Computed values

HSE06 run on D022 tantalum trialuminide [I4/mmm, no. 139], Mn on the Ta site (Mn_{Ta}), substituted fraction x = 1/9 finished: average DOS within approximately ±0.4 eV of the Fermi level = 0.146 states/eV per atom, spin polarization near the Fermi level = -6.57 %, total spin moment ms of the cell = 2.693 Bohr magnetons, highest spin moment of any atom = 3.658 Bohr magnetons
r2SCAN run on RhNiAl2 [Fm-3m], (110) surface, 16.6 Å film finished: average DOS within approximately ±0.2 eV of the Fermi level = 0.525 states/eV per atom
HSE06 run on Ag4Zn4Al3GaTe12 [P1] finished: theoretical bandgap energy = 1.29 eV
PBEsol run on SrAlNbO₅ [C2/c, no. 15], Ta on the Nb site (Ta_{Nb}), substituted fraction x = 1/4 finished: energy of substitution = -0.75 eV
optB88-vdW run on MgScGa [P63/mmc], (10-10) surface, 16.4 Å film finished: average DOS within approximately ±0.2 eV of the Fermi level = 0.696 states/eV per atom
PBEsol run on Ti₃Si₂ [P4/mbm, no. 127] finished: average DOS within approximately ±0.4 eV of the Fermi level = 0.783 states/eV per atom
r2SCAN run on Sc₄IrCu₂Al [R-3m, no. 166], Ag on the Cu site (Ag_{Cu}), substituted fraction x = 1/8 finished: average DOS within approximately ±0.4 eV of the Fermi level = 0.570 states/eV per atom
PBEsol run on Mg₄NbRh₅ [P4/mmm, no. 123] finished: average DOS within approximately ±0.4 eV of the Fermi level = 0.622 states/eV per atom
HSE06 run on RbCrCl₃ [C2/c, no. 15] (remark: not the ground state) finished: formation energy per atom = -1.75 eV atom⁻¹
PBEsol run on Ba2SrAu6 [P-31m], neutral Ba vacancy, 27-atom cell, from the pure elements finished: formation energy E_f = 3.61 eV
r²SCAN+D4 run on Ga3Al3P4As2 [P-4m2], neutral Al vacancy (next to 4 P), 24-atom cell, from the pure elements finished: formation energy E_f = 5.42 eV
HSE06 run on (11-20)-oriented CaBe₂P₂ surface [P-3m1, no. 164], 9.3 Å thick film finished: theoretical minimum direct band gap = 2.296 eV
PBEsol run on Ca₂PdIn [P4/mmm, no. 123], neutral Ca vacancy defect (Vac_{Ca}), relative to the pure elements, supercell of 32 atoms (remark: doubtful) finished: formation energy E_f = 1.31 eV
r2SCAN run on Ba6Mg5Ag [Cmmm], (010) surface, 9.0 Å film finished: specific surface energy = 0.49 J m-2
TM run on Sn₂Ge₃Si₃ [Amm2, no. 38], neutral antisite Ge on the Sn sublattice (Ge_{Sn}), 32-atom supercell finished: theoretical energy of the lowest unoccupied state relative to the highest occupied state = 0.029 eV
HSE06 run on Sc₈As₄S₃ [C2/m, no. 12], W on the Sc site (W_{Sc}) (next to 2 As and 3 S), substituted fraction x = 1/16 finished: average DOS within approximately ±0.4 eV of the Fermi level = 0.322 states/eV per atom
r²SCAN+rVV10 run on Ge2SnF8 [C2/m] finished: effective mass of electrons = 1.24 mₑ
PBEsol run on Pt₂Bi₃Te [P-3, no. 147], Br on the Te site (Br_{Te}), substituted fraction x = 1/6 finished: average DOS within approximately ±0.4 eV of the Fermi level = 0.454 states/eV per atom
BEEF-vdW run on Sc6IrAs2 [P-62m], (10-10) surface, 19.0 Å film finished: vacuum work function = 3.26 eV
PBEsol run on Au₄In₃Sn₃Sb₂ [Cm, no. 8] finished: average DOS within approximately ±0.4 eV of the Fermi level = 0.405 states/eV per atom
N12 run on CoPt5 [Cmmm], (010) surface, 17.4 Å film finished: net magnetic moment μ = 0.56 Bohr magnetons per atom
EV93 run on Ti₂Al₃, (100)-oriented film, approximately 8 Å thick, {110} in cubic notation finished: vacuum work function = 3.32 eV
HSE06 run on Zn3SSe2 [Cc], Cl substituting for S, 1 in 6 finished: theoretical widest DOS gap near the Fermi level EF = 2.457 eV, theoretical energy of the lowest unoccupied state relative to the highest occupied state = 0.000 eV
PBEsol run on CaFe3O4 [Pm-3m] finished: average DOS within approximately ±0.4 eV of the Fermi level = 0.726 states/eV per atom, spin polarization near the Fermi level = -93.65 %, Hill-averaged shear modulus GH = 64.97 GPa, Young's modulus E in the Hill approximation = 173.4 GPa, highest Γ-point phonon frequency of the simulation cell = 579.9 1/cm, highest spin moment of any atom = 3.539 Bohr magnetons
r2SCAN run on Ti₃C₂N [C2/m, no. 12], Hf on the Ti site (Hf_{Ti}) (site 2 of 2), substituted fraction x = 1/15 (remark: doubtful) finished: energy of substitution = 0.24 eV
HSE12s run on NbInS2 [P-6m2], (11-20) surface, 8.2 Å film finished: average DOS within approximately ±0.2 eV of the Fermi level = 0.352 states/eV per atom
HLE17 run on (010)-oriented BiAlTe₃ surface [P2₁/m, no. 11], 12.4 Å thick film finished: EA = 4.91 eV
PBEsol run on orthorhombic platinum silicide [Pnma, no. 62] finished: Debye characteristic temperature from elastic data = 334.6 K
r2SCAN run on (100)-oriented Ru₃CoAl₄ surface [I4/mmm, no. 139], 4.2 Å thick film finished: vacuum work function = 4.70 eV
r2SCAN run on CoGaGe [Pnma, no. 62] finished: average DOS within approximately ±0.4 eV of the Fermi level = 0.558 states/eV per atom
PET-MAD-S 1.6+D3(BJ) (machine-learned potential) run on GeSSe [P21/c] finished: formation energy per atom = -0.39 eV atom⁻¹
r2SCAN run on chalcopyrite magnesium germanium arsenide, Be on the Mg site (Be_{Mg}), substituted fraction x = 1/10 finished: unit-cell parameter a = 5.884 Å, lattice constant c = 11.16 Å, mean dopant-site bond length (CN = 4) = 2.344 Å, lattice volume change on a per-atom basis = -1.996 %